Computed values

crystal & space group & case & theory & result \\
\hline
Nb$_{3}$Ta$_{2}$Mo$_{2}$ & R$\bar{3}$m & at the lattice parameters of Nb$_{3}$Ru$_{2}$Mo$_{2}$ & DFT (PBEsol) & D(E) averaged from about 0.2 eV below to about 0.2 eV above E$_{F}$ 0.821 states/eV per atom; Hill shear modulus 79.34 GPa; E$_{VRH}$ 217.9 GPa; elastic stiffness constant C$_{11}$ 381.7 GPa; elastic stiffness constant C$_{12}$ 239.2 GPa; elastic stiffness constant C$_{13}$ 241.5 GPa \\
UFe2P2 & P4/nmm & (001) in-plane biaxial strain of +1.5%, no out-of-plane cell relaxation & PBEsol+SOC & D(E) averaged from about 0.2 eV below to about 0.2 eV above E$_{F}$ 1.287 states/eV per atom; largest on-site spin moment 0.125 μ_B; highest atom-resolved orbital moment m$_{L}$ in absolute value 0.166 μ_B \\
MoCo & Pnma & - & hybrid DFT (HSE06) & D(E) averaged from about 0.2 eV below to about 0.2 eV above E$_{F}$ 0.692 states/eV per atom \\
Ti$_{5}$Mo$_{4}$ & P$\bar{3}$m1 & biaxial ε$_{∥}$ = -2.4%, (10$\bar{1}$0) plane & DFT (r2SCAN) & D(E) averaged from about 0.2 eV below to about 0.2 eV above E$_{F}$ 1.077 states/eV per atom; mean in-plane stress (negative in compression) -5.938 GPa \\
Y$_{2}$Pt$_{2}$In & Immm & at the lattice parameters of Y$_{2}$Ni$_{2}$In & DFT (r2SCAN) & D(E) averaged from about 0.2 eV below to about 0.2 eV above E$_{F}$ 0.542 states/eV per atom \\
bcc Pd & - & - & DFT-LDA & D(E) averaged from about 0.2 eV below to about 0.2 eV above E$_{F}$ 1.181 states/eV per atom; average Fermi velocity 5.168 10⁵ m/s \\
TaVS$_{2}$Se$_{2}$ & R3m & - & r2SCAN+D3(BJ) & D(E) averaged from about 0.2 eV below to about 0.2 eV above E$_{F}$ 0.445 states/eV per atom; spin polarisation near the Fermi level 13.20 %; largest on-site spin moment 1.099 μ_B \\
Mg$_{2}$Sc$_{6}$O & Fm$\bar{3}$m & biaxial ε$_{∥}$ = -3%, (110) plane & HSE12s & D(E) averaged from about 0.2 eV below to about 0.2 eV above E$_{F}$ 0.738 states/eV per atom; elastic strain energy 19.18 meV per atom; mean in-plane stress (negative in compression) -5.109 GPa \\